| Crystal | Symmetry | System | Method | Theoretical minimum direct band gap [eV] |
|---|---|---|---|---|
| B2Cl3I3 | P-6 | at 1 GPa | r²SCAN+D3(BJ) | 2.998 |